[DFT-PBEsol] CoIr2Si6 (I4/mmm, no. 139): density = 7.885 g/cm³, mean distance to the nearest neighbour = 2.381 Å, lattice constant a = 3.862 Å, lattice constant c = 17.28 Å, mean distance from the Ir site to its 8 nearest neighbours = 2.454 Å
[rev-vdW-DF2] Ge2S3Se (P3m1): density = 4.302 g/cm³, mean distance to the nearest neighbour = 2.461 Å, lattice constant a = 3.475 Å, lattice constant c = 11.83 Å, mean distance from the Ge site to its 6 nearest neighbours = 2.470 Å
[DFT-PBEsol] PbZrO3 (P4mm) (remark: doubtful): density = 7.977 g/cm³ [experiment: PbZrO3 (Pbam): density = 8.3 g/cm³]
[DFT-PBE] Al5P3N2 (R3m): density = 2.581 g/cm³, mean distance to the nearest neighbour = 2.114 Å, lattice constant a = 3.579 Å, lattice constant c = 44.53 Å, mean distance from the N site to its 4 nearest neighbours = 2.074 Å